HSE06 on r²SCAN geometries gives interstitial Zn at the core of the 30° Shockley partial dislocation with Ga core atoms in GaAs (gallium(III) arsenide) in F-43m (Burgers vector 1/6⟨112⟩, line along ⟨110⟩, glide plane (111), core structure: glide set, with its core atoms paired along the line, one defect per 16.0 Å of line) (remark: not checked against measurements) a most stable charge state at the dislocation core with the Fermi level at mid-gap of 2 e, a most stable charge state in the bulk with the Fermi level at mid-gap of 2 e and a charge transition level ε(+2/0) in the bulk, relative to the VBM of 0.78 eV.